Simulation summary

- ordered LiMg0.5Cd0.5Bi (space group #115), Ag replacing Mg (AgMg), 1 in 4: r2SCAN+D3(BJ) (remark: doubtful) net spin moment of the cell 0.407 μB, largest spin moment on one atom 0.039 μB
- CdCu2SiS4 (space group #31), Fe replacing Si (FeSi), 1 in 4: SOGGA net spin moment of the cell 4.001 μB, largest spin moment on one atom 3.178 μB
- HgSnS2 (space group #156), Bi replacing S (BiS) (site 1 of 2), 1 in 18: optB86b-vdW (remark: doubtful) net spin moment of the cell 0.480 μB, largest spin moment on one atom 0.133 μB
- Al5InP5Sb (space group #8), neutral P vacancy (VP) (site 3 of 5), 36-atom cell: PBEsol (remark: doubtful: the k-mesh, or the interpolation on it, may be too coarse) net spin moment of the cell 0.442 μB, largest spin moment on one atom 0.029 μB
- Mg4TiSiO8 (space group C2/m), Bi substituting for Si, 1 in 4: r2SCAN net spin moment of the cell 1 μB, largest spin moment on one atom 0.206 μB
- Ti2CuO5 (space group #15), neutral Ti interstitial (Ti_{i}), 32-atom cell: r2SCAN+D3(BJ)-ATM net spin moment of the cell 0.000 μB, largest spin moment on one atom 0.000 μB
- HgZn2SeTe2 (space group P3m1), As substituting for Se (next to 4 Zn), 1 in 6: HSE06 (remark: doubtful) net spin moment of the cell 0.000 μB, largest spin moment on one atom 0.074 μB
- ordered Ga0.8Al0.2P0.8As0.2 (space group #119), neutral antisite Al on the P sublattice (AlP) (next to 2 Al and 2 Ga), 50-atom cell: PBEsol net spin moment of the cell 1.945 μB, largest spin moment on one atom 0.256 μB
- AlVLa3S7 (space group #173), neutral La vacancy (Vac_{La}), 24-atom cell: r2SCAN+rVV10 (remark: not the ground state) net spin moment of the cell 3 μB, largest spin moment on one atom 1.576 μB
- Zn2Cu2Ca3P4 (space group #164), Si replacing P (SiP) (3-fold site), 1 in 12: r2SCAN+D3(BJ)-ATM (remark: doubtful) net spin moment of the cell 0.249 μB, largest spin moment on one atom 0.025 μB
- AgLaCa2F8 (space group #139), Y replacing Ca (YCa), 1 in 4: AM05 (remark: doubtful) net spin moment of the cell 0.333 μB, largest spin moment on one atom 0.042 μB
- FeTeO3F (space group #14), neutral O vacancy (VO) (site 1 of 3), 48-atom cell: AK13 (remark: not the ground state) net spin moment of the cell 38 μB, largest spin moment on one atom 4.172 μB
- Bi2HoO4Cl (space group #123), Sc replacing Ho (ScHo), 1 in 4: r2SCAN net spin moment of the cell 12 μB, largest spin moment on one atom 3.966 μB
- half-Heusler TiPtGe (space group F-43m), Mo substituting for Ti, 1 in 8: optB88-vdW (remark: doubtful: the moment doesn't fit the electron count, so bands are partly filled on this k-mesh) net spin moment of the cell 1.78 μB, largest spin moment on one atom 1.153 μB
- perovskite URbO3, Cs replacing Rb (CsRb), 1 in 8: PBEsol net spin moment of the cell 8 μB, largest spin moment on one atom 0.851 μB
- wurtzite MgTe (space group #186), Pd replacing Mg (PdMg), 1 in 36: r2SCAN net spin moment of the cell 2 μB, largest spin moment on one atom 0.776 μB
- ordered Cd0.125Zn0.875S0.75Se0.25 (space group #8), Sb replacing S (SbS) (site 1 of 6), 1 in 12: PBEsol (remark: doubtful) net spin moment of the cell 0.333 μB, largest spin moment on one atom 0.080 μB
- stannite Cu2CdSnS4 (space group I-42m), Pd substituting for Cu, 1 in 8: PBEsol (remark: doubtful) net spin moment of the cell 0.323 μB, largest spin moment on one atom 0.114 μB
- NbVO4 (space group #119), P replacing O (P_{O}) (next to 1 Nb and 2 V), 1 in 20: HSEsol net spin moment of the cell 7 μB, largest spin moment on one atom 1.646 μB
- ZrTe, neutral Te vacancy (VTe) in a sheet, 36-atom cell: PBEsol (remark: doubtful) net spin moment of the cell 0.486 μB, largest spin moment on one atom 0.044 μB
- Ge2VF8 (space group #12), neutral F vacancy (Vac_{F}) (next to 1 Ge), 33-atom cell: r2SCAN+D3(BJ)-ATM net spin moment of the cell 4 μB, largest spin moment on one atom 1.240 μB
- Hg2RbF5 (space group #71), neutral Rb vacancy (VRb), 32-atom cell: PBEsol net spin moment of the cell 1 μB, largest spin moment on one atom 0.104 μB
- Lu2Ge2O7 (space group #12), neutral Lu vacancy (VLu), 33-atom cell: LDA net spin moment of the cell 3 μB, largest spin moment on one atom 0.297 μB
- antiperovskite AuRb3O, neutral H at an interstitial site (H_{i}), 40-atom cell: LDA (remark: doubtful: the moment doesn't fit the electron count, so bands are partly filled on this k-mesh) net spin moment of the cell 0.523 μB, largest spin moment on one atom 0.147 μB
- SnSr2O4 (space group #138), W replacing Sn (WSn), 1 in 4: r2SCAN+rVV10 net spin moment of the cell 2 μB, largest spin moment on one atom 1.010 μB
- KNaCdSnS4 (space group I-4), Au substituting for Cd, 1 in 4: r2SCAN+D3(BJ)-ATM net spin moment of the cell 1 μB, largest spin moment on one atom 0.316 μB
- B-Ta2O5 (space group C2/c), Se substituting for Ta, 1 in 12: PBEsol net spin moment of the cell 1 μB, largest spin moment on one atom 0.144 μB
- In7GaSe4S4 (space group P1), Br substituting for Se (site 1 of 4), 1 in 8: rVV10 (remark: doubtful: the moment doesn't fit the electron count, so bands are partly filled on this k-mesh) net spin moment of the cell 0.556 μB, largest spin moment on one atom 0.066 μB
- SnGe2SiSe8 (space group P2), Al substituting for Ge (site 2 of 2), 1 in 8: LDA (remark: doubtful) net spin moment of the cell 0.000 μB, largest spin moment on one atom 0.000 μB
- BeNaP (space group #187), Al replacing Be (AlBe), 12.5% Al: LDA (remark: doubtful) net spin moment of the cell 0.330 μB, largest spin moment on one atom 0.021 μB
- KCNS (space group Pbcm), neutral K vacancy, 32-atom cell: r2SCAN net spin moment of the cell 0.997 μB, largest spin moment on one atom 0.071 μB
- SrBa2B2O6 (space group #12), neutral B vacancy (VB), 33-atom cell: r2SCAN+rVV10 net spin moment of the cell 3 μB, largest spin moment on one atom 1.019 μB